{"compound": "W(110) with 3.5 O per nm² on its terrace", "system": "etch step *WO2 + *O → WO3(g) (the W is an adatom, and takes O from the terrace), 1.13 nm² cell", "method": "rev-vdW-DF2//r2SCAN+rVV10", "remark": "not checked against measurements", "overall reaction energy to the desorbed products [eV]": 6.49, "ΔE_rxn before desorption of the products [eV]": 0.58, "E_des of the gaseous product [eV]": 5.91}
{"compound": "Cu", "space_group": "Fm-3m", "system": "In on Cu's site at the 1/2⟨110⟩ 60° dislocation, Burgers vector 1/2⟨110⟩, line along ⟨110⟩, glide plane (111), one defect per 7.6 Å of line", "method": "PBEsol", "shortest interatomic distance to In at the core [angstrom]": 2.56, "Löwdin Q(In), core site [e]": -1.44, "distance from the dislocation core center to the most stable site [angstrom]": 3.5, "excess Voronoi volume of its most stable site in the clean dislocation core [%]": 5.9}
{"compound": "the aqueous cleavage of the Si-Cl bond of SiH(SiH3)2-Cl (a cluster model of silicon after a halogen's etch) by acid hydrolysis with H3O⁺", "system": "3 further explicit waters, etchant at 1 mol/L, direct path with no adduct", "method": "DLPNO-CCSD(T)/CBS//B3LYP-D4 plus ωB97M-V/SMD solvation", "remark": "this method missed its lab check; probably too high, as the hydronium must stay beside the bond", "Gibbs free energy barrier at 25 °C (largest rise from the reactants or any preceding minimum) [kJ/mol]": 113.1, "log10 of the per-bond transition state theory rate in s⁻¹ at 25 °C in 1 M etchant": -7.0}
{"compound": "gas-phase reaction CH3C(O)OH + Si(NH2)4 → NH3 + Si(NH2)3(OC(O)(CH3))", "system": "second reactant: a molecular model of an amino group; surface modeled: silicon nitride", "method": "ωB97M-V//ωB97X-D3(BJ)", "transmission coefficient κ (Eckart tunneling, highest TS, 100 °C)": 1, "transmission coefficient κ (Eckart tunneling, highest TS, 200 °C)": 1, "transmission coefficient κ (Eckart tunneling, highest TS, 300 °C)": 1, "transmission coefficient κ (Eckart tunneling, highest TS, 400 °C)": 1}
{"compound": "amorphous InGaZnO4 of low density (4.75 g/cm³)", "system": "O atom (neighbours Zn at 1.89 Å (which has 3 O), Zn at 1.96 Å (4 O), In at 2.08 Å (3 O); 4.04 Å from the defect) at an O vacancy (charge +1; the missing O was bonded to 2 In and 1 Zn; nearest metals In at 2.1 Å, Zn at 2.5 Å, In at 2.5 Å, Ga at 3.1 Å and Ga at 3.6 Å)", "method": "HSE06 on r2SCAN geometries", "remark": "a learned potential made the glass; this form is never the stable one in HSE06", "atomic s spin population ρs in the PAW sphere [electrons]": 0.007, "np↑ − np↓ within the atomic PAW sphere [electrons]": 0.058}
{"compound": "alpha-quartz SiO₂", "space_group": "P3₂21", "system": "C-on-Si substitution complexed with an interstitial K atom, charge 0, C1 symmetry, atom: the defect's C, with 3 O and 1 K as neighbours", "method": "r2SCAN", "largest wavenumber from the one-atom partial Hessian (rest of the lattice frozen) [cm⁻¹]": 1077, "single-atom vibrational frequency along the axis of intermediate stiffness with all other atoms frozen [cm⁻¹]": 924, "lowest principal Einstein frequency of the atom with the rest of the lattice held fixed [cm⁻¹]": 753}
{"compound": "zincblende Si₀.₅Ge₀.₅", "space_group": "F-43m", "system": "Tc-on-Si substitution, an ordered alloy, net spin 1 μB at charge 0 and 0 μB at charge -1", "method": "DD-r2SCAN", "ΔQ (0/-1) [amu^½ Å]": 0.83, "maximum atomic displacement between charge states 0 and -1 [angstrom]": 0.04}
{"compound": "aqueous cleavage of the Si-H bond of Si(SiH3)(CH3)(OH)-H (a cluster model of silicon with carbon) by OH⁻", "system": "3 further explicit waters, etchant at 1 mol/L, associative path", "method": "r2SCAN-D4/SMD//B3LYP-D4", "remark": "this method missed its lab check", "Gibbs free energy of the reactant complex relative to the separated reactants at 25 °C [kJ/mol]": -11.3, "activation free energy from the separated reactants to the first transition state (Si–O bond formation) at 25 °C [kJ/mol]": 42.4, "Gibbs free energy of the intermediate (adduct) relative to the separated reactants at 25 °C [kJ/mol]": 31.2, "Gibbs free energy of TS2 (Si–H cleavage and 2 H transfers) relative to the separated reactants at 25 °C [kJ/mol]": 41.2, "Gibbs free energy of the product complex relative to the separated reactants at 25 °C [kJ/mol]": -88.5}
{"compound": "Ag + Hf system (two neutral atoms in free space)", "system": "lowest electronic state found, head-on collision, by centre-of-mass energy", "method": "scalar-relativistic LDA", "remark": "not checked against measurements; lacks spin-orbit coupling, which matters here", "distance of closest approach at 1 eV [angstrom]": 1.955, "distance of closest approach at 3 eV [angstrom]": 1.853, "distance of closest approach at 10 eV [angstrom]": 1.663, "distance of closest approach at 30 eV [angstrom]": 1.441, "distance of closest approach at 100 eV [angstrom]": 1.181}
{"compound": "F + Tc system (two neutral atoms in free space)", "system": "lowest electronic state found", "method": "scalar-relativistic r2SCAN", "highest occupied orbital eigenvalue εH at 0.5 Å [eV]": -3.88, "highest occupied orbital eigenvalue εH at 0.6 Å [eV]": -3.91, "highest occupied orbital eigenvalue εH at 0.7 Å [eV]": -4.00, "highest occupied orbital eigenvalue εH at 0.8 Å [eV]": -3.95, "highest occupied orbital eigenvalue εH at 0.9 Å [eV]": -3.97, "highest occupied orbital eigenvalue εH at 1 Å [eV]": -4.08}
{"compound": "gaseous BiH3", "system": "name: bismuth trihydride", "method": "binary-encounter-Bethe (BEB) theory on Hartree-Fock orbitals with an ωB97M-V threshold", "remark": "not checked against measurements", "maximum total electron-impact ionization cross section [Å²]": 6.34, "electron energy at the peak of the ionisation cross section [eV]": 52}
{"compound": "intermediate in the aqueous cleavage of the Si-O bond of Si(CH2Cl)(OH)2-OSiH3 (a cluster model of a low-k film or a silane's monolayer) by acid hydrolysis with H3O⁺", "system": "3 further explicit waters, etchant at 1 mol/L, associative path; at this point: adduct", "method": "ωB97M-V/SMD//B3LYP-D4", "WBI of the Si–O bond to the leaving group": 0.41, "central Si atomic charge (IAO) [e]": 1.79, "IAO partial charge of the leaving oxygen atom [e]": -0.84}